Simulation summary

Compound	System	Theory	Remark	Activation energy relative to the separately adsorbed reactants [eV]
reaction Ru(C2H5)Cp(CO)2* + H* → Ru(C2H5)(CO)2* + CpH* on Ru(0001) precovered with 7.5 H per nm²	1.59 nm² surface supercell	optB88-vdW//rev-vdW-DF2	the same calculation in rev-vdW-DF2 missed its lab check on clean surfaces' barriers; a lower path, on which other bonds change too, may exist; DFT didn't follow the whole path	1.60
MoCl₄* + Al* -> MoCl₃* + AlCl* on Mo (111)	-	RPBE//rev-vdW-DF2	only an estimate, as no saddle converged	0.63
the reaction AlH3I* + TiI3* → TiHI3* + AlH2I* on Al-terminated Al3Ti(110)	-	RPBE//rev-vdW-DF2	-	0.29
CH₂CH* + O* -> C₂H₂* + OH* on Rh (111)	-	RPBE//rev-vdW-DF2	a lower path, on which other bonds change too, may exist	1.24
Ir(CH₂CHCH₂)* + O* -> Ir(CH₂CHCH)* + OH* on Ir (211)	-	RPBE//rev-vdW-DF2	-	1.60